Compound, Space group, Case, Functional, Remark, Result
Bi2S2Se (100) surface, Immm, d_slab = 12.2 Å, rMS-RPBEl, doubtful: it includes the strain energy of another functional's geometry, surface energy σ 0.13 J/m²
Cd2Sn3ZnO6, Cm, "neutral missing O atom (v_O) (next to 1 Cd, 2 Sn and 1 Zn), 24-atom host supercell, chemical potentials taken from the elemental phases", HSE06+D3(BJ), doubtful: it includes the strain energy of another functional's geometry, formation energy E_f 3.47 eV
Y8Zn2In (110) surface, C2/m, d_slab = 14.4 Å, HSE06 hybrid DFT, doubtful: it includes the strain energy of another functional's geometry, surface energy σ 1.08 J/m²
ZrCu2Zn10, P-1, "Cd dopant on a Zn site (Cd_Zn) (10-fold site), site fraction 1/20", r2SCAN+SOC, -, density of states within about 0.4 eV of the Fermi energy 0.276 states/eV per atom
BiPS, P1, -, r2SCAN+rVV10, "doubtful: the cells may differ in a second way, such as a distortion that only some of them made, so their differences needn't come from the stated change", V/N 25.4 A^3/atom
Sr2HfSnO6, P2_1/c, "neutral missing O atom (v_O) (site 2 of 3), 40-atom host supercell, chemical potentials taken from the elemental phases", r2SCAN meta-GGA, -, formation energy E_f 5.20 eV
Zr2MoFe3, R-3m, "Hf dopant on a Zr site (Hf_Zr), site fraction 1/12", r2SCAN meta-GGA, -, density of states within about 0.4 eV of the Fermi energy 0.707 states/eV per atom; total spin magnetic moment of the cell 0.032 μB; maximum local spin moment 2.517 μB
YSc2Pd3 (110) surface, P4/mmm, d_slab = 7.1 Å, r2SCAN meta-GGA, -, surface energy σ 1.18 J/m²
KTaO3, C2/c, "Ba dopant on a K site (Ba_K), site fraction 1/8", SCAN+rVV10, doubtful: it includes the strain energy of another functional's geometry, substitution energy E_sub -1.25 eV
TaCrGe, -, "thin film exposing the (10-10) face, slab thickness of about 12 Å, surface indexed in the ordered cell", GGA-PBEsol, -, work function φ 4.54 eV
NbPd3Zn2 (110) surface, P4/mmm, d_slab = 4.0 Å, r2SCAN+rVV10, -, surface energy σ 2.07 J/m²
Mg2ScSbO6, R3, "neutral missing Sc atom (v_Sc), calculated in a cell of 40 atoms", DD-RSH-CAM, -, calculated energy of the lowest unoccupied state relative to the highest occupied state 4.356 eV; total spin magnetic moment of the cell 3 μB; maximum local spin moment 0.822 μB
RuPtZnAl, F-43m, "(110) surface, 4.2 Å film", r2SCAN meta-GGA, -, work function φ 4.76 eV
YAu4, C2/m, -, HSE06 hybrid DFT, -, calculated band gap 0.00 eV
Y8PSe4S3, R-3m, "neutral C interstitial, 32-atom cell, from the pure elements", GGA-PBEsol, -, formation energy E_f 2.55 eV
Ti3Ni4, R-3, -, r2SCAN+rVV10, -, density of states within about 0.4 eV of the Fermi energy 0.771 states/eV per atom